crystal & system & functional & remark & local s spin magnetization inside the PAW sphere [electrons] & p spin population ρ$_{p}$ inside the atom's PAW sphere [electrons] \\
\hline
InGaZnO$_{4}$ in the amorphous phase & O atom (neighbours Zn at 1.90 Å (which has 3 O), In at 2.08 Å (5 O), In at 2.12 Å (6 O); 2.55 Å from the defect) at interstitial H (charge 0; as H on metal; nearest metals Zn at 1.7 Å, Zn at 2.0 Å, Ga at 2.7 Å, Zn at 2.9 Å and In at 3.2 Å) & LAK on r2SCAN geometries & a learned potential made the glass; this form is never the stable one in HSE06 & 0.003 & 0.102 \\